{"formula": "delafossite CuFeO₂", "sg": "R3̄m", "case": "double counting: fixed, kelvin: 600", "xc": "PBEsol+DMFT at 600 K with a fixed double counting", "DMFT magnetic-ion character of the band-edge states (lesser of the two edge values, 0 if there is no gap or a broad band defines it) [%]": 0.00}
{"formula": "In₂SnBi₂", "sg": "C2/m", "xc": "r2SCAN+rVV10", "ω_p (E ∥ a) [eV]": 8.08, "Drude plasma frequency for E ∥ b [eV]": 8.08, "ω_p,c [eV]": 7.75, "highest Drude plasma frequency along any direction [eV]": 8.08}
{"formula": "LaAsO₄", "sg": "I4₁/amd", "xc": "r2SCAN+rVV10", "highest AO figure of merit for longitudinal acoustic waves [10⁻¹⁵ s³/kg]": 2.80, "max. Brillouin FOM (n⁷p²/ρv) [10⁻⁹ m² s/kg]": 129, "mean refractive index change per unit pressure [10⁻³ per GPa]": 1.97, "stress-optical constant C_max [per TPa]": 37.95}
{"formula": "Ta₂Nb₃Mo₂ (107) surface", "sg": "I4mm", "xc": "DFT (r2SCAN)", "surface energy σ [J m-2]": 2.57}